First-principles data

According to DFT-HSE06, Fe2Sb3 (space group R-3c) (remark: doubtful) has an E_f of 0.13 eV per atom. At the TM level, trigonal NaIrS2 (space group P-3m1) shows an E_f of -0.75 eV per atom.